* Cu2HfS2Se (C2/m), (001) surface, 6.6 Å film: r²SCAN+rVV10 (remark: doubtful: it includes the strain energy of another functional's geometry) surface energy per unit area 0.6 J m⁻²
* CaNiAl (Pbcm), (010) surface, 7.5 Å film: vdW-DF2 (remark: doubtful: it includes the strain energy of another functional's geometry) surface energy per unit area 1.0 J m⁻²
* Au6AgIn3 (P21/m): DFT (r2SCAN) cell volume per atom 20 Å3/atom
* Mg2InPN4 (Pmn21, #31), Hg replacing In (Hg_{In}), 1 in 8: PBEsol+D3 (remark: doubtful: it includes the strain energy of another functional's geometry) substitution energy E_sub 2.8 eV
* La5Si3O (P63/mcm, #193), Cl replacing O (Cl_{O}), 1 in 4: DFT (r2SCAN) a-axis lattice constant 8.965 Å, lattice constant c 6.851 Å, average distance from the dopant site to its 6 nearest neighbors 2.943 Å, lattice volume change on a per-atom basis 2.306 %
* RuPt (R-3m, #166), neutral Ru vacancy (V_{Ru}), 32-atom cell: DFT (PBEsol) density of states within about 0.4 eV of the Fermi energy 1.275 states/eV per atom
* YB4 (P4/mbm, #127), (101)-oriented surface, 6.9 Å film: TM work function Φ 4.1 eV [expt.: YB4 (phase not stated): work function 3.2 eV (1530 to 1890 K, Richardson value, powder cathode on Ta after conditioning, thermionic emission)]
* IrRh2NiAl4 (R-3m, #166), neutral antisite Ni on the Ir sublattice (Ni_{Ir}), 32-atom cell, from the pure elements: DFT-LDA (remark: doubtful: it includes the strain energy of another functional's geometry) defect formation enthalpy ΔHf 0.9 eV
* W3MoS7Te (P3m1, #156), Se replacing Te (Se_{Te}), 1 in 4: r²SCAN+rVV10 calculated largest spacing between adjacent energy levels near the Fermi level 0.510 eV, calculated energy of the lowest unoccupied state relative to the highest occupied state 0.510 eV
* KV3Sb5 (P6/mmm, #191): r²SCAN+rVV10 density of states within about 0.4 eV of the Fermi energy 0.568 states/eV per atom
* Mg6Cd15SbTe20 (Cm): hybrid DFT (HSE06) calculated energy of the lowest unoccupied state relative to the highest occupied state 0.000 eV
* Y3UBi4 (Pm-3m, #221): DFT-LDA compression modulus 67 GPa